Simulation summary

[HSE06] Sn4Ge7Pb (P3m1): cell volume per atom = 28.3 Å³ per atom